HSE06 fit to orders run on vanadium(II) oxide (VO) (Cmcm), transition: Néel finished: mean-field Néel temperature by the fit to orders in HSE06 = 1646 K, Curie-Weiss temperature by the fit to orders in HSE06 = -2681 K, magnon bandwidth by the fit to orders in HSE06 = 344 meV, magnon speed by the fit to orders in HSE06 = 86.4 km/s
DFT-r2SCAN run on Mg₅Zn₂NiTe₈ (Imm2) finished: volume = 31.5 Å³ per atom
DFT-r2SCAN run on Cr₂MoO₆ (Pbcn) finished: volume = 10.2 Å³ per atom
r2SCAN+D4 run on HfPtGe (Pnma) finished: formation energy = -0.96 eV per atom
DFT-r2SCAN run on antiperovskite Mn₃InN finished: shear modulus = 63 GPa, Young's modulus = 156 GPa
r2SCAN+rVV10 run on β-vanadia finished: formation energy = -2.49 eV per atom [experiment: V2O5 (Pmmn): formation enthalpy = -1550.2 kJ/mol (298 K)]
r2SCAN+rVV10 run on Zn₂ZrS₄ (P3̄1m) finished: formation energy = -1.20 eV per atom
DFT-r2SCAN run on WRe₄OsC₃ (Cmc2₁) finished: net magnetic moment = 0.00 μB per atom
DFT-r2SCAN run on Sn3Si (P2221) finished: net magnetic moment = 0.00 μB per atom
DFT-r2SCAN run on Mn₂Ni₃Ge₂ (P4̄m2) finished: largest atomic moment = 3.61 μB, magnetisation = 1.04 T, size of the spin polarisation at Fermi level = 8 %, lead of parallel spins over the best other order = 39.8 meV per magnetic atom
r2SCAN+rVV10 run on CuMg3SbF5 (P21) finished: net magnetic moment = 0.00 μB per atom
r2SCAN+rVV10 run on Sr₁₂Pb₄Po₃Te₁₃ (R3m), NM calculation finished: theoretical least direct gap = 1.71 eV
DFT-HSE06 run on Cs₃Au₃Bi₂ (C2/m) finished: theoretical band gap = 1.23 eV
DFT-r2SCAN run on ScTaN₂ (P6₃/mmc) finished: bulk modulus = 293 GPa
DFT-PBEsol run on V₃CrNi₈ (Fmmm) finished: shear modulus = 109 GPa, Young's modulus = 285 GPa
DFT-r2SCAN run on CsClO4 (P4/n) finished: formation energy = -0.74 eV per atom [experiment: CsClO4 (Pnma): formation enthalpy = -443.1 kJ/mol (298 K)]
DFT-r2SCAN run on TaCo₃B₂ (R3̄m) finished: density = 11.02 g/cm³, energy above competing phases = 15 meV/atom, cohesive energy = 6.16 eV/atom, states at Fermi level = 0.30 per eV per atom
DFT-r2SCAN run on MgGa₂GeN₄ (Pnma) finished: volume = 11.7 Å³ per atom
DFT-r2SCAN run on TiW₂Ni (Pmmm) finished: net magnetic moment = 0.00 μB per atom
DFT-r2SCAN run on Sr3Y2Si3 (Pbam) finished: volume = 30.6 Å³ per atom
DFT-r2SCAN run on RbBeSb (P6₃/mmc) finished: volume = 29.8 Å³ per atom
DFT-r2SCAN run on SrCuTiS₃ (Cmcm) finished: shear modulus = 39 GPa, Young's modulus = 100 GPa
r2SCAN+rVV10 run on Al2Sn3N4 (Pm) finished: formation energy = -0.56 eV per atom
DFT-r2SCAN run on In3MoO6 (Ia-3) finished: density = 6.91 g/cm³, energy above competing phases = 67 meV/atom, cohesive energy = 4.79 eV/atom
r2SCAN+DMFT at 600 K with a fixed double counting, paramagnetic run on KSr₅Ti₄V₂N₁₂ (P4mm), double counting: fixed, bands: r2scan, kelvin: 600 finished: paramagnet's gap by DMFT = 0.0 eV, paramagnet's largest lasting local moment along one axis by DMFT = 0.39 μB, largest instantaneous local moment along one axis by DMFT = 1.65 μB
r2SCAN+rVV10 run on Sr2PbTeSe2 (I4/mmm) finished: volume = 32.0 Å³ per atom
r2SCAN+U run on lithium hypomanganate (Li₃MnO₄) (Pmn2₁) finished: formation energy = -1.99 eV per atom
derived from r2SCAN and from diffusion Monte Carlo on cohesion (with LDA's fixed nodes) run on sinhalite (MgAlBO₄) finished: cohesive energy per volume by diffusion Monte Carlo = 0.724 eV/Å³
DFT-r2SCAN run on CuScZrS4 (Imma), (110) surface finished: ionization potential = 5.58 eV
DFT-r2SCAN run on K₂Nd₂OTe₂ (I4/mmm) finished: density = 4.88 g/cm³, energy above competing phases = 119 meV/atom, states at Fermi level = 0.34 per eV per atom
the learned potential PET-OMATPES, at its own relaxed structure and not DFT's run on Sr₄Ni₃C₅ (C2/m) finished: volume in a learned potential, at its own relaxed structure = 17.70 Å³ per atom, formation energy in a learned potential, at its own relaxed structures = -0.179 eV per atom, energy above rivals in a learned potential, at its own relaxed structures = -29 meV per atom
r2SCAN+U run on RaLaV2O6 (P4/nmm) finished: theoretical band gap = 0.70 eV